Calculated properties

r2SCAN run on FeSi2 (No. 123) finished: formation energy = -0.22 eV per atom [experiment: formation enthalpy = -77.8 kJ/mol (tetragonal)]
rev-vdW-DF2 run on Li2TiS3 (No. 12) finished: volume = 16.2 Å³ per atom